Calculated properties

With ωB97M-V/SMD//B3LYP-D4 with no outer waters, we obtain for the water-solvated [MoO₂(C₇H₅O₃)(OH)(H₂O)] complex (distorted octahedral, singlet, ligand bound by 1 carboxyl O and 1 phenolic O, protonated at carboxyl O; ligand, in any protonation state: salicylate) a Wiberg bond order from Mo to the ligand's phenolic O of 0.61, a Mo-O(carboxyl) bond order (Wiberg) of 0.21, a smallest Mo–O(oxo) WBI of 1.71, a highest Mo–oxo Wiberg bond order of 1.73, a Wiberg index for the molybdenum–hydroxide bond of 0.77 and a Mo–OH₂ bond order (Wiberg) of 0.16.